Computed values

Within r2SCAN+rVV10, FrRb3At4 (Cmmm, no. 65) is found to have an electric field gradient Vzz at Fr of 2.54 ×10²¹ V/m² and a ηQ(Fr) of 0.83.

Within r2SCAN meta-GGA, the indium aluminum molybdenum oxide InAlMoO6 (P42nm, no. 102) is found to have an electric field gradient Vzz at In of -6.48 ×10²¹ V/m², a ηQ(In) of 0.92, a magnitude of e²qQ/h at the In site of 121 MHz, a highest-frequency In NQR line of 18.7 MHz, an electric field gradient Vzz at Al of 0.46 ×10²¹ V/m² and a ηQ(Al) of 0.93.

BaTc(PO4)2 (C2/m) was studied in r2SCAN meta-GGA, where its electric field gradient Vzz at Ba equals -11.7 ×10²¹ V/m², its ηQ(Ba) equals 0.11, its magnitude of e²qQ/h at the Ba site equals 66.7 MHz, its highest-frequency Ba NQR line equals 33.4 MHz, its electric field gradient Vzz at Tc equals -4.66 ×10²¹ V/m² and its ηQ(Tc) equals 0.04.

Within r2SCAN meta-GGA, the calcium palladium gallium germanide Ca2Pd3GaGe4 (P-4m2, no. 115) is found to have an electric field gradient Vzz at Ca of 1.47 ×10²¹ V/m², a ηQ(Ca) of 0.28, a magnitude of e²qQ/h at the Ca site of 1.45 MHz, a highest-frequency Ca NQR line of 0.308 MHz, an electric field gradient Vzz at Ga of -3.36 ×10²¹ V/m² and a ηQ(Ga) of 0.00.

the cesium silver platinum fluoride CsAgPtF6 (P312, no. 149) was studied in r2SCAN meta-GGA, where its electric field gradient Vzz at Cs equals -5.36 ×10²¹ V/m², its ηQ(Cs) equals 0.00, its magnitude of e²qQ/h at the Cs site equals 0.445 MHz, its highest-frequency Cs NQR line equals 0.095 MHz, its electric field gradient Vzz at Ag equals 6.01 ×10²¹ V/m² and its ηQ(Ag) equals 0.00.

Within r2SCAN+rVV10, C8H2Br4S2 (C2/c, no. 15) is found to have an electric field gradient Vzz at H of 2.95 ×10²¹ V/m², a ηQ(H) of 0.07, a magnitude of e²qQ/h at the H site of 0.204 MHz, a highest-frequency H NQR line of 0.156 MHz, an electric field gradient Vzz at S of 17.9 ×10²¹ V/m² and a ηQ(S) of 0.67.

the hafnium tin oxide HfSnO4 (I41/a, no. 88) was studied in r2SCAN meta-GGA, where its electric field gradient Vzz at Hf equals 6.75 ×10²¹ V/m², its ηQ(Hf) equals 0.00, its magnitude of e²qQ/h at the Hf site equals 550 MHz, its highest-frequency Hf NQR line equals 118 MHz, its electric field gradient Vzz at Sn equals 11.8 ×10²¹ V/m² and its ηQ(Sn) equals 0.00.

the lanthanum rhodium arsenide LaRhAs2 (Cmcm, no. 63) was studied in r2SCAN meta-GGA, where its electric field gradient Vzz at La equals 3.22 ×10²¹ V/m², its ηQ(La) equals 0.02, its magnitude of e²qQ/h at the La site equals 16.0 MHz, its highest-frequency La NQR line equals 3.43 MHz, its electric field gradient Vzz at Rh equals 4.22 ×10²¹ V/m² and its ηQ(Rh) equals 0.90.